First-principles data

PBEsol run on RuTlTeO6 in P312, No. 149 finished: S-wave velocity of the polycrystalline material = 2.100 km s⁻¹, Debye temperature (elastic) = 289.7 K